Formula, Symmetry, Functional, ħω_p [eV], Root mean square electron velocity on the Fermi surface [×10⁶ m/s], Allen–Dynes logarithmically averaged phonon energy [meV], Coupling-weighted RMS phonon energy [meV], λ⟨ω²⟩ [meV²], Phonon energy at which the cumulative electron-phonon coupling λ(ω) reaches half its total [meV]
Nb2CTeS, P3m1, DFT-r2SCAN, 1.9, 0.31, 20, 25, 300, 18